Relaxed structures from a DFT study of these cases:
- C on Si's site with added H near the interface of SiO2 on Si(001) (model 3)
- C on Si's site near the interface of SiO2 on Si(001) (model 3)

They can include metastable forms and reference structures, such as a clean host or a free molecule. Learned potentials proposed many of the starting structures, and made any amorphous part.

A periodic cell (CH7O69Si132, net moment 1 μB), relaxed in r2SCAN:
209
Lattice="10.8886 0 0 0 10.8886 0 0.5359 0.1607 30.0152" pbc="T T T"
O 8.326 2.713 0.249
O 2.822 8.199 0.155
Si 4.423 4.108 0.632
Si 1.67 7.104 0.609
Si 3.942 9.321 0.63
Si 1.302 1.296 0.712
Si 7.261 1.566 0.779
Si 9.441 3.781 0.837
Si 7.468 7.389 0.775
Si 9.16 9.108 0.757
Si 2.838 5.415 1.848
Si 5.591 8.221 1.947
Si 2.844 0.046 1.974
Si 8.339 5.531 1.975
Si 0.11 8.215 1.98
Si 5.694 2.781 2.069
Si 8.317 10.855 2.106
Si 0.055 2.623 2.176
Si 4.239 1.397 3.338
Si 1.503 4.095 3.322
Si 4.236 6.774 3.267
Si 7.002 4.181 3.413
Si 9.729 6.801 3.388
Si 1.473 9.582 3.357
Si 6.854 9.578 3.417
Si 9.645 1.281 3.529
Si 2.873 8.169 4.646
Si 2.87 2.754 4.701
Si 0.182 5.445 4.743
Si 5.576 5.491 4.735
Si 8.294 8.183 4.701
Si 5.548 0.056 4.775
Si 8.316 2.758 4.775
Si 0.163 10.865 4.828
Si 1.52 1.395 6.109
Si 6.928 1.416 6.117
Si 4.227 4.112 6.083
Si 9.71 4.093 6.12
Si 1.538 6.83 6.072
Si 6.944 6.849 6.102
Si 4.192 9.536 6.079
Si 9.642 9.516 6.118
Si 8.312 5.458 7.438
Si 0.148 8.165 7.436
Si 8.302 0.041 7.457
Si 0.173 2.74 7.499
Si 5.574 2.766 7.468
Si 2.887 5.478 7.454
Si 5.58 8.22 7.467
Si 2.86 10.908 7.458
Si 4.218 1.396 8.813
Si 9.659 1.388 8.846
Si 1.563 4.1 8.841
Si 6.955 4.112 8.823
Si 4.236 6.838 8.837
Si 9.684 6.806 8.79
Si 1.483 9.546 8.803
Si 6.923 9.612 8.836
Si 11.051 5.451 10.145
Si 8.311 8.195 10.101
Si 5.565 0.107 10.219
Si 2.934 2.752 10.235
Si 8.287 2.752 10.215
Si 5.61 5.47 10.191
Si 2.852 8.21 10.175
Si 11.028 10.901 10.179
Si 1.517 1.378 11.527
Si 9.692 4.117 11.527
Si 1.509 6.798 11.512
Si 6.975 6.862 11.502
Si 9.636 9.519 11.493
Si 4.195 9.608 11.535
Si 4.336 4.106 11.637
Si 6.884 1.479 11.653
Si 8.395 5.562 12.824
Si 10.968 8.11 12.823
Si 5.583 8.226 12.811
Si 8.216 10.844 12.815
Si 11.038 2.727 12.859
Si 2.904 5.464 12.876
Si 2.841 10.939 12.946
Si 5.643 2.862 13.233
Si 9.525 1.383 14.072
Si 1.437 9.451 14.128
Si 1.55 4.076 14.207
Si 4.347 6.812 14.179
Si 9.664 6.826 14.328
Si 6.872 9.53 14.261
Si 4.146 1.404 14.41
C 6.483 3.681 14.868
Si 8.136 2.754 15.436
Si 10.837 10.77 15.376
Si 5.83 5.477 15.516
Si 2.845 8.132 15.489
H 5.842 3.112 15.568
Si 11.078 5.397 15.568
Si 8.229 8.177 15.646
Si 5.541 10.885 15.689
Si 2.964 2.981 15.782
O 1.018 0.877 16.124
Si 9.939 3.674 16.662
Si 7.237 1.148 16.916
Si 4.188 4.629 16.863
Si 1.774 6.563 16.869
Si 3.993 9.575 16.898
Si 9.367 9.748 16.902
Si 0.672 2.041 17.199
O 2.158 2.709 17.245
Si 6.898 6.974 17.167
O 3.024 5.648 17.419
O 8.337 10.927 17.422
H 3.074 10.483 17.642
H 9.612 4.071 18.044
O 4.995 4.014 18.141
O 6.709 1.979 18.223
O 1.051 7.223 18.169
O 9.962 8.996 18.237
Si 5.373 8.424 18.345
O 11.058 1.28 18.532
Si 6.276 3.386 18.894
O 7.537 4.412 18.944
O 9.543 6.423 18.94
Si 10.595 7.668 18.936
Si 7.971 5.985 19.117
O 6.013 9.7 19.207
O 4.776 7.413 19.504
Si 10.848 1.219 20.127
O 5.787 3.102 20.389
O 11.034 8.09 20.433
O 9.267 1.135 20.51
O 4.682 0.73 20.696
O 0.614 2.557 20.716
O 7.696 6.306 20.704
Si 5.646 10.32 20.673
O 0.656 10.743 20.682
O 3.214 2.851 21.048
Si 4.542 7.598 21.104
Si 4.696 2.265 21.228
O 1.575 4.899 21.409
O 3.015 7.194 21.441
Si 10.926 9.407 21.366
O 7.014 10.791 21.368
O 4.872 9.142 21.483
Si 8.564 0.186 21.631
Si 1.749 3.281 21.597
O 9.348 9.66 21.645
O 5.499 6.641 21.979
Si 6.997 6.071 22.157
Si 2.311 6.025 22.307
O 6.966 4.508 22.609
O 5.218 2.438 22.757
O 0.802 9.151 22.759
O 8.723 0.903 23.062
O 1.486 2.789 23.11
O 3.458 5.213 23.111
O 7.706 6.915 23.348
O 1.329 6.671 23.41
Si 6.195 3.447 23.577
H 1.948 3.208 23.844
Si 0.66 8.047 23.93
O 10.008 7.744 24.221
O 7.213 2.538 24.44
Si 8.09 1.181 24.512
O 5.324 4.306 24.641
Si 3.92 5.091 24.643
Si 8.582 7.193 24.681
O 7.182 10.785 24.948
O 2.743 4.198 25.323
O 4.072 6.547 25.314
O 1.347 8.591 25.27
O 9.328 1.424 25.524
O 8.749 5.796 25.502
O 7.944 8.332 25.655
O 5.431 8.818 25.741
H 2.833 10.56 25.84
Si 6.885 9.529 25.935
O 0.768 2.678 26.18
Si 4.539 7.636 26.422
Si 2.137 9.408 26.421
Si 10.161 2.224 26.648
Si 2.049 3.553 26.631
O 9.36 3.599 26.988
Si 8.987 5.182 26.982
O 3.229 8.359 27.046
O 3.143 2.602 27.341
O 5.319 4.136 27.417
O 6.948 10.147 27.442
O 5.395 6.816 27.538
O 1.092 9.946 27.539
O 1.656 4.767 27.613
O 5.404 1.43 27.732
O 10.207 6.019 27.678
O 7.621 5.374 27.819
O 10.351 1.179 27.881
Si 4.598 2.802 28.013
Si 6.038 5.435 28.098
Si 6.171 0.213 28.496
Si 0.592 5.525 28.561
Si 11.039 10.762 28.571
O 9.937 9.742 29.195
O 1.381 6.728 29.298
O 5.101 10.187 29.302
H 7.719 7.311 29.356
O 7.224 0.914 29.497
O 4.452 3.095 29.602
O 10.91 4.451 29.617
O 5.788 5.346 29.705
H 2.365 2.414 29.751
O 0.995 0.343 29.864

A periodic cell (CH7O69Si132, charge +1), relaxed in r2SCAN:
209
Lattice="10.8886 0 0 0 10.8886 0 0.5359 0.1607 30.0152" pbc="T T T"
O 2.821 8.183 0.16
O 8.324 2.698 0.254
Si 4.41 4.098 0.63
Si 1.667 7.09 0.606
Si 3.941 9.306 0.626
Si 1.294 1.274 0.718
Si 9.148 9.09 0.743
Si 7.255 1.553 0.774
Si 9.441 3.766 0.835
Si 7.46 7.365 0.772
Si 2.827 5.399 1.848
Si 5.584 8.197 1.945
Si 2.836 0.022 1.975
Si 8.328 5.507 1.979
Si 0.097 8.195 1.97
Si 5.679 2.758 2.06
Si 8.305 10.833 2.098
Si 0.049 2.605 2.18
Si 4.231 1.374 3.334
Si 1.493 4.077 3.322
Si 4.225 6.75 3.264
Si 6.984 4.147 3.409
Si 9.721 6.781 3.384
Si 1.46 9.555 3.351
Si 6.846 9.554 3.411
Si 9.633 1.254 3.522
Si 2.852 8.136 4.64
Si 2.855 2.727 4.696
Si 0.169 5.421 4.742
Si 5.552 5.452 4.729
Si 8.282 8.157 4.697
Si 5.534 0.026 4.769
Si 8.293 2.718 4.77
Si 0.143 10.831 4.821
Si 1.498 1.365 6.092
Si 6.916 1.368 6.123
Si 4.196 4.083 6.088
Si 9.681 4.067 6.102
Si 1.52 6.803 6.079
Si 6.933 6.804 6.081
Si 4.176 9.499 6.063
Si 9.631 9.483 6.123
Si 8.305 5.437 7.437
Si 5.554 8.154 7.432
Si 2.829 10.863 7.43
Si 5.562 2.737 7.454
Si 11.016 2.697 7.47
Si 2.847 5.441 7.473
Si 11.014 8.129 7.451
Si 8.281 10.872 7.477
Si 4.193 1.355 8.764
Si 9.642 1.353 8.847
Si 1.455 4.082 8.83
Si 6.944 4.085 8.807
Si 4.221 6.803 8.837
Si 9.666 6.774 8.823
Si 1.468 9.514 8.805
Si 6.921 9.479 8.819
Si 2.83 2.683 10.136
Si 5.509 10.859 10.104
Si 8.285 2.749 10.205
Si 10.974 5.41 10.225
Si 5.626 5.451 10.183
Si 8.284 8.099 10.186
Si 2.827 8.163 10.175
Si 11.003 10.859 10.181
Si 1.489 1.348 11.519
Si 6.896 1.309 11.47
Si 4.196 4.11 11.483
Si 1.499 6.763 11.537
Si 9.622 9.491 11.517
Si 4.183 9.554 11.522
Si 6.972 6.744 11.64
Si 9.598 4.096 11.658
Si 5.245 2.426 12.669
Si 10.959 8.082 12.842
Si 5.593 8.221 12.824
Si 8.227 10.854 12.842
Si 11.056 2.72 12.871
Si 2.928 5.46 12.916
Si 2.829 10.903 12.912
Si 8.244 5.386 13.193
H 6.446 3.834 13.989
Si 9.529 1.432 14.092
Si 1.428 9.441 14.14
Si 1.561 4.077 14.225
Si 4.384 6.838 14.223
Si 6.895 9.53 14.265
Si 4.151 1.377 14.442
Si 9.685 6.824 14.395
C 7.212 4.414 14.563
Si 10.878 10.824 15.364
Si 8.272 2.963 15.458
Si 2.884 8.185 15.495
Si 11.154 5.429 15.62
Si 5.995 5.64 15.59
Si 8.282 8.248 15.682
Si 5.608 10.916 15.688
Si 3.029 3.027 15.771
O 1.08 0.944 16.064
Si 10.086 3.705 16.77
Si 4.332 4.63 16.829
Si 7.267 1.291 16.87
Si 1.873 6.602 16.879
Si 4.029 9.642 16.899
Si 9.426 9.846 16.9
Si 0.793 2.045 17.226
O 2.296 2.687 17.247
O 8.41 0.193 17.326
O 3.173 5.697 17.332
Si 6.95 7.115 17.253
H 3.095 10.568 17.599
H 9.73 4.087 18.148
O 6.777 2.047 18.223
O 5.052 4.045 18.159
O 1.124 7.253 18.172
O 10.025 9.065 18.218
Si 5.398 8.521 18.382
O 11.186 1.231 18.527
Si 6.348 3.448 18.913
O 7.597 4.491 18.92
O 9.602 6.497 18.934
Si 10.665 7.735 18.93
Si 8.035 6.057 19.15
O 6.036 9.802 19.215
O 4.79 7.508 19.523
Si 10.941 1.255 20.13
O 5.878 3.152 20.407
O 11.106 8.165 20.42
O 9.357 1.193 20.506
O 0.704 2.628 20.638
O 4.719 0.8 20.715
O 7.77 6.339 20.737
Si 5.694 10.402 20.698
O 0.739 10.801 20.738
O 3.289 2.952 21.012
Si 4.59 7.67 21.135
Si 4.753 2.339 21.234
O 7.078 10.884 21.346
O 1.632 4.974 21.387
Si 10.983 9.458 21.388
O 3.067 7.272 21.486
O 4.951 9.209 21.514
Si 8.63 0.252 21.626
Si 1.814 3.354 21.556
O 9.398 9.716 21.626
O 5.552 6.685 21.968
Si 7.044 6.112 22.183
Si 2.36 6.078 22.321
O 7.006 4.553 22.639
O 5.248 2.499 22.768
O 0.825 9.174 22.788
O 8.769 0.949 23.066
O 1.53 2.827 23.052
O 3.5 5.248 23.116
O 1.365 6.697 23.424
O 7.742 6.964 23.368
Si 6.231 3.49 23.604
H 1.978 3.224 23.807
Si 0.694 8.066 23.958
O 10.047 7.749 24.261
Si 8.109 1.195 24.514
O 7.24 2.559 24.453
O 5.355 4.343 24.666
Si 3.938 5.107 24.657
Si 8.612 7.215 24.711
O 7.195 10.794 24.925
O 2.759 4.196 25.311
O 4.062 6.558 25.342
O 1.39 8.612 25.29
O 9.333 1.411 25.546
O 8.749 5.808 25.519
O 7.978 8.358 25.677
O 5.456 8.812 25.728
Si 6.899 9.543 25.925
H 2.851 10.596 25.879
O 0.771 2.675 26.158
Si 4.558 7.648 26.434
Si 2.167 9.431 26.448
Si 2.048 3.553 26.613
Si 10.172 2.223 26.654
O 9.373 3.599 26.994
Si 8.985 5.178 26.993
O 3.266 8.391 27.073
O 3.131 2.602 27.338
O 5.303 4.139 27.426
O 6.944 10.165 27.43
O 5.413 6.822 27.548
O 1.642 4.764 27.596
O 1.11 9.946 27.566
O 5.389 1.43 27.74
O 10.195 6.019 27.703
O 7.617 5.351 27.832
O 10.374 1.188 27.895
Si 4.582 2.802 28.013
Si 6.035 5.431 28.104
Si 6.163 0.213 28.491
Si 0.589 5.514 28.559
Si 11.037 10.756 28.581
O 9.924 9.733 29.187
O 1.387 6.713 29.295
O 5.105 10.177 29.306
H 7.71 7.282 29.356
O 7.219 0.908 29.494
O 4.428 3.09 29.605
O 10.921 4.44 29.627
H 2.353 2.379 29.743
O 5.779 5.339 29.714
O 0.965 0.317 29.902

A periodic cell (CH7O69Si132, charge -3), relaxed in r2SCAN:
209
Lattice="10.8886 0 0 0 10.8886 0 0.5359 0.1607 30.0152" pbc="T T T"
O 2.836 8.158 0.154
O 8.351 2.665 0.251
Si 4.431 4.093 0.696
Si 1.688 7.077 0.667
Si 3.948 9.276 0.678
Si 1.332 1.259 0.78
Si 7.274 1.545 0.826
Si 7.494 7.345 0.83
Si 9.161 9.07 0.797
Si 9.464 3.721 0.881
Si 2.842 5.38 1.886
Si 8.37 5.469 1.999
Si 0.109 8.179 2.004
Si 5.6 8.177 1.968
Si 2.857 10.872 2.015
Si 5.712 2.749 2.096
Si 8.312 10.804 2.126
Si 0.061 2.559 2.216
Si 1.521 4.029 3.345
Si 4.249 6.728 3.295
Si 4.261 1.349 3.356
Si 7.031 4.122 3.444
Si 9.752 6.742 3.41
Si 1.484 9.516 3.389
Si 6.863 9.52 3.442
Si 9.645 1.21 3.558
Si 2.881 8.101 4.649
Si 2.888 2.691 4.695
Si 0.196 5.37 4.742
Si 5.585 5.424 4.73
Si 8.306 8.115 4.676
Si 8.322 2.683 4.777
Si 0.166 10.791 4.832
Si 5.556 10.884 4.774
Si 1.54 1.323 6.09
Si 6.95 1.327 6.125
Si 4.239 4.042 6.083
Si 9.726 4.006 6.111
Si 1.552 6.751 6.073
Si 6.968 6.771 6.083
Si 9.652 9.422 6.11
Si 4.202 9.465 6.069
Si 5.594 2.691 7.436
Si 2.889 5.395 7.442
Si 8.333 5.372 7.402
Si 0.15 8.075 7.42
Si 5.583 8.122 7.414
Si 2.866 10.828 7.426
Si 8.309 10.807 7.443
Si 0.193 2.656 7.463
Si 4.239 1.311 8.765
Si 9.693 1.28 8.79
Si 1.563 4.012 8.825
Si 6.978 4.031 8.788
Si 9.697 6.7 8.781
Si 4.236 6.771 8.809
Si 6.943 9.436 8.809
Si 1.498 9.458 8.774
Si 8.334 2.649 10.127
Si 5.614 5.395 10.128
Si 11.061 5.356 10.145
Si 8.296 8.009 10.125
Si 5.565 10.832 10.105
Si 11.044 10.8 10.143
Si 2.959 2.672 10.178
Si 2.851 8.132 10.159
Si 9.654 9.378 11.431
Si 1.568 1.285 11.464
Si 6.926 1.284 11.451
Si 9.698 4.004 11.505
Si 1.534 6.705 11.518
Si 4.211 9.524 11.511
Si 4.36 4.032 11.566
Si 6.963 6.657 11.574
Si 8.249 10.726 12.716
Si 0.228 2.645 12.79
Si 10.928 7.982 12.817
Si 5.577 8.131 12.802
Si 5.832 2.746 12.937
Si 2.986 5.419 12.89
Si 2.891 10.903 12.926
Si 8.208 5.127 12.951
Si 9.643 1.213 13.933
C 7.216 3.73 13.901
Si 1.404 9.399 14.094
Si 1.571 4.049 14.171
Si 6.872 9.49 14.2
Si 4.265 1.487 14.335
Si 9.529 6.67 14.289
Si 4.29 6.878 14.28
H 6.635 4.358 14.626
Si 8.28 2.656 15.1
Si 10.874 10.717 15.339
Si 11.066 5.382 15.517
Si 2.782 8.169 15.502
Si 8.21 8.177 15.631
Si 5.548 10.886 15.607
Si 3.057 3.064 15.746
Si 5.742 5.887 15.815
O 1.027 0.842 16.106
Si 9.941 3.612 16.522
Si 7.221 1.252 16.708
Si 9.33 9.809 16.826
Si 4.154 4.772 16.938
Si 1.705 6.58 16.862
Si 3.965 9.65 16.861
Si 0.719 2.054 17.131
O 2.225 2.676 17.177
O 8.342 0.173 17.284
Si 6.835 7.289 17.329
O 2.83 5.593 17.528
H 3.065 10.634 17.53
H 9.398 3.978 17.848
O 6.739 2.177 17.981
O 0.955 7.331 18.108
O 9.848 9.094 18.234
O 4.879 4.092 18.259
Si 5.356 8.679 18.428
O 11.102 1.367 18.522
Si 6.255 3.471 18.816
O 9.501 6.487 18.929
Si 10.513 7.761 18.889
O 7.466 4.553 18.95
Si 7.909 6.12 19.124
O 5.884 9.983 19.319
O 4.756 7.641 19.59
Si 10.866 1.324 20.103
O 5.885 2.995 20.319
O 10.973 8.184 20.394
O 9.286 1.279 20.533
O 0.663 2.65 20.701
O 7.721 6.407 20.748
O 0.631 10.833 20.682
Si 5.593 10.479 20.822
O 4.543 0.811 20.928
O 3.272 3.079 20.972
Si 4.703 2.394 21.224
Si 4.574 7.726 21.19
Si 10.87 9.493 21.327
O 6.984 0.127 21.438
O 1.571 5.022 21.434
O 3.046 7.319 21.543
Si 8.559 0.33 21.638
Si 1.794 3.402 21.557
O 9.291 9.775 21.6
O 4.952 9.238 21.66
O 5.517 6.71 22.026
Si 7.029 6.164 22.187
Si 2.316 6.126 22.351
O 7.014 4.597 22.641
O 0.733 9.222 22.728
O 5.185 2.636 22.757
O 8.764 0.979 23.1
O 1.587 2.849 23.063
O 3.439 5.287 23.16
O 1.307 6.761 23.436
O 7.745 6.993 23.389
Si 6.21 3.558 23.6
H 2.042 3.262 23.804
Si 0.659 8.155 23.935
O 10.025 7.852 24.312
O 7.188 2.582 24.44
Si 8.075 1.227 24.533
O 5.361 4.429 24.67
Si 3.915 5.14 24.687
Si 8.603 7.26 24.737
O 7.163 10.821 24.947
O 1.424 8.742 25.211
O 2.772 4.186 25.341
O 4.015 6.591 25.372
O 8.789 5.858 25.542
O 9.29 1.46 25.571
O 7.935 8.384 25.7
O 5.421 8.837 25.768
H 2.882 10.659 25.948
Si 6.865 9.575 25.963
O 0.758 2.68 26.176
Si 4.52 7.671 26.474
Si 2.151 9.491 26.451
Si 2.033 3.563 26.646
Si 10.153 2.246 26.688
O 9.368 3.636 26.999
Si 8.982 5.217 27.027
O 3.214 8.415 27.077
O 3.11 2.618 27.384
O 5.276 4.147 27.438
O 1.045 9.976 27.519
O 6.925 10.197 27.454
O 1.602 4.796 27.577
O 5.367 6.828 27.574
O 5.361 1.431 27.765
O 7.578 5.377 27.793
O 10.178 6.039 27.767
O 10.344 1.2 27.909
Si 4.569 2.81 28.06
Si 6.006 5.437 28.136
Si 6.143 0.226 28.55
Si 0.581 5.51 28.62
Si 11.029 10.775 28.611
O 9.943 9.748 29.227
O 1.406 6.689 29.338
O 5.096 10.165 29.332
H 7.73 7.25 29.413
O 7.206 0.932 29.518
O 4.447 3.101 29.636
O 10.928 4.391 29.632
O 5.785 5.33 29.734
H 2.41 2.397 29.847
O 1.04 0.348 29.853

A periodic cell (CH7O69Si132, charge -2, net moment 1 μB), relaxed in r2SCAN:
209
Lattice="10.8886 0 0 0 10.8886 0 0.5359 0.1607 30.0152" pbc="T T T"
O 8.351 2.666 0.249
O 2.838 8.157 0.152
Si 1.685 7.074 0.643
Si 4.426 4.094 0.669
Si 3.951 9.278 0.657
Si 1.322 1.254 0.754
Si 7.271 1.541 0.804
Si 7.487 7.341 0.805
Si 9.16 9.069 0.771
Si 9.464 3.728 0.861
Si 2.841 5.38 1.873
Si 8.361 5.472 1.987
Si 0.109 8.176 1.988
Si 5.6 8.173 1.956
Si 2.854 10.876 1.997
Si 5.706 2.747 2.076
Si 8.314 10.805 2.112
Si 0.066 2.568 2.199
Si 4.259 1.348 3.341
Si 1.52 4.036 3.336
Si 4.248 6.726 3.284
Si 7.024 4.118 3.428
Si 9.747 6.744 3.394
Si 1.482 9.518 3.373
Si 6.865 9.52 3.427
Si 9.651 1.214 3.538
Si 2.879 8.103 4.645
Si 2.887 2.692 4.692
Si 0.193 5.377 4.738
Si 5.585 5.421 4.726
Si 8.305 8.115 4.68
Si 8.323 2.681 4.771
Si 0.167 10.794 4.826
Si 5.556 10.884 4.767
Si 1.538 1.324 6.087
Si 6.949 1.327 6.12
Si 4.237 4.042 6.081
Si 9.723 4.011 6.106
Si 1.547 6.755 6.072
Si 6.964 6.768 6.08
Si 9.654 9.428 6.109
Si 4.203 9.468 6.066
Si 5.594 2.69 7.442
Si 2.886 5.398 7.447
Si 8.331 5.375 7.412
Si 0.15 8.08 7.431
Si 5.583 8.122 7.42
Si 2.866 10.831 7.433
Si 0.192 2.658 7.467
Si 8.309 10.811 7.452
Si 4.238 1.313 8.773
Si 9.692 1.285 8.797
Si 1.561 4.015 8.831
Si 6.975 4.033 8.796
Si 9.697 6.703 8.79
Si 4.234 6.772 8.815
Si 6.941 9.439 8.815
Si 1.498 9.463 8.785
Si 8.333 2.652 10.143
Si 5.612 5.399 10.144
Si 8.296 8.012 10.143
Si 5.565 10.835 10.121
Si 2.957 2.674 10.194
Si 11.06 5.359 10.162
Si 2.852 8.133 10.175
Si 11.043 10.806 10.16
Si 9.655 9.382 11.447
Si 1.568 1.289 11.483
Si 6.927 1.288 11.466
Si 9.697 4.006 11.523
Si 1.534 6.707 11.532
Si 4.213 9.525 11.527
Si 4.359 4.036 11.582
Si 6.961 6.66 11.592
Si 8.248 10.729 12.734
Si 11.115 2.647 12.812
Si 10.928 7.983 12.835
Si 5.577 8.133 12.822
Si 2.984 5.422 12.91
Si 2.892 10.905 12.946
Si 5.833 2.748 12.957
Si 8.21 5.132 12.975
C 7.219 3.73 13.918
Si 9.641 1.214 13.951
Si 1.403 9.399 14.111
Si 1.57 4.052 14.192
Si 6.875 9.492 14.219
Si 9.531 6.674 14.309
Si 4.288 6.882 14.296
Si 4.267 1.488 14.353
H 6.636 4.361 14.642
Si 8.283 2.658 15.122
Si 10.879 10.722 15.355
Si 11.066 5.384 15.538
Si 2.782 8.172 15.517
Si 8.218 8.183 15.647
Si 5.55 10.888 15.623
Si 3.061 3.067 15.764
Si 5.744 5.894 15.821
O 1.04 0.86 16.09
Si 9.946 3.611 16.543
Si 7.223 1.253 16.727
Si 9.34 9.814 16.848
Si 1.708 6.584 16.881
Si 3.966 9.653 16.872
Si 4.161 4.775 16.95
Si 0.728 2.05 17.142
O 2.232 2.676 17.192
O 8.344 0.173 17.295
Si 6.841 7.289 17.338
O 2.836 5.596 17.535
H 3.063 10.637 17.536
H 9.399 3.977 17.867
O 6.74 2.176 17.994
O 0.96 7.334 18.124
O 9.854 9.095 18.249
O 4.888 4.094 18.264
Si 5.358 8.678 18.436
O 11.108 1.335 18.514
Si 6.259 3.473 18.831
O 9.505 6.488 18.935
Si 10.518 7.762 18.909
O 7.472 4.553 18.951
Si 7.915 6.119 19.134
O 5.889 9.982 19.317
O 4.757 7.638 19.589
Si 10.872 1.316 20.1
O 5.888 3 20.331
O 10.976 8.184 20.412
O 9.291 1.274 20.523
O 0.668 2.653 20.671
O 0.64 10.833 20.692
O 7.719 6.408 20.751
Si 5.597 10.479 20.823
O 4.547 0.81 20.923
O 3.272 3.076 20.973
Si 4.702 2.391 21.23
Si 4.572 7.725 21.19
Si 10.877 9.497 21.344
O 6.989 0.126 21.434
O 1.571 5.025 21.412
Si 1.79 3.405 21.541
O 3.041 7.324 21.536
Si 8.563 0.334 21.636
O 9.299 9.78 21.616
O 4.957 9.236 21.657
O 5.509 6.702 22.021
Si 7.021 6.159 22.188
Si 2.313 6.126 22.336
O 7.012 4.592 22.64
O 0.74 9.225 22.744
O 5.183 2.629 22.764
O 1.563 2.858 23.045
O 8.761 1 23.091
O 3.437 5.283 23.143
O 1.308 6.753 23.429
O 7.729 6.993 23.39
Si 6.208 3.556 23.601
H 2.025 3.264 23.786
Si 0.657 8.142 23.935
O 10.021 7.835 24.299
Si 8.073 1.231 24.526
O 7.183 2.584 24.451
O 5.357 4.434 24.667
Si 3.911 5.143 24.67
Si 8.598 7.253 24.729
O 7.168 10.818 24.934
O 1.407 8.713 25.23
O 2.767 4.19 25.328
O 4.008 6.594 25.357
O 8.778 5.848 25.534
O 9.287 1.453 25.569
O 7.941 8.379 25.698
O 5.425 8.835 25.752
Si 6.87 9.571 25.944
H 2.871 10.649 25.921
O 0.756 2.677 26.169
Si 2.152 9.482 26.442
Si 4.523 7.671 26.455
Si 2.034 3.559 26.627
Si 10.153 2.242 26.678
O 9.369 3.631 27.001
Si 8.981 5.21 27.015
O 3.225 8.419 27.074
O 3.112 2.612 27.363
O 5.282 4.142 27.428
O 6.929 10.191 27.44
O 1.065 9.977 27.529
O 1.612 4.786 27.575
O 5.371 6.826 27.556
O 5.364 1.429 27.757
O 7.585 5.373 27.8
O 10.18 6.036 27.751
O 10.347 1.199 27.906
Si 4.569 2.808 28.04
Si 6.009 5.437 28.117
Si 6.148 0.221 28.527
Si 0.584 5.508 28.596
Si 11.024 10.769 28.598
O 9.932 9.736 29.205
O 1.403 6.691 29.32
O 5.102 10.164 29.321
H 7.729 7.252 29.388
O 7.213 0.922 29.503
O 4.436 3.1 29.622
O 10.932 4.4 29.625
O 5.779 5.335 29.719
H 2.396 2.368 29.797
O 1.001 0.33 29.874
